Crystal	Symmetry	System	Method	Remark	Mean electron mass [electron masses]
CdZnS2	P3m1	+2.4% biaxial strain in the (10-10) plane	revPBE	-	0.15
monoclinic PbGeF8	No. 12	-	PBE+D3	-	0.79
monoclinic ordered W0.5Mo0.5SSe	No. 6	-4.5% biaxial strain in the (001) plane	DFT (LDA)	doubtful	0.41
trigonal TiSn2SiO8	No. 156	at 1 GPa	DFT-PBEsol	-	0.75
Pb2HfSnO6	P4/mmm	-	DFT-PBE	-	0.28
Ga2AlN3	R3	-	DFT-r2SCAN	-	0.24
monoclinic ScGa2BN4	No. 6	-	GLLB-SC	-	0.27
cubic Rb2NaSbCl6	No. 225	-	optB88-vdW	-	0.56
Al2TaNbS8	C2	+3% biaxial strain in the (001) plane	DFT-r2SCAN	-	0.76
Fe2P-type barium dichloride	-	-1.5% uniaxial strain along [11-20]	DFT-PBEsol	-	0.59
rhombohedral ordered ZnS0.6Se0.4	No. 160	+4.5% shear strain between [11-20] and [1-100]	DFT (LDA)	-	0.14
rhombohedral ordered Mg0.5Zn0.5GeO3	No. 146	on the lattice of MgZnSn2O6	DFT (LDA)	-	0.21
ordered Sb2Se1.5Te1.25S0.25	-	2D slab, +3% biaxial strain in its plane	DFT (LDA)	-	0.20
Re2S4Cl5	P1	-	DFT (LDA)	doubtful	3.56
orthorhombic ordered Sc0.5In0.25Al0.25N	No. 47	-	DFT (LDA)	-	0.26
orthorhombic KLaSn2O6	No. 38	+1% biaxial strain in the (010) plane	DFT-PBEsol	-	0.16
hexagonal MoSSe	No. 187	+2.4% biaxial strain in the (0001) plane	DFT (LDA)	doubtful: the gap is so narrow that the bands may be inverted	0.57
tetragonal Ruddlesden-Popper Sr3Hf2O7	-	at 4.5 GPa	DFT-r2SCAN	-	0.50
tetragonal Lu2AsPO8	No. 119	-	DFT-PBE	-	0.60
cubic cesium hexafluorostannate(IV)	No. 225	-	BLYP	-	0.73
tetragonal dipotassium disilicate	No. 88	-	PBE+D3(BJ)	-	0.52
tetragonal LaYAl2O6	No. 121	+1.5% biaxial strain in the (001) plane	DFT-PBE	-	0.69
half-Heusler HfNiSi	-	-	rSCAN	-	0.64
monoclinic ordered Sc0.5In0.25Ga0.125Al0.125N	No. 8	+4.5% uniaxial strain along [010]	DFT (LDA)	-	0.43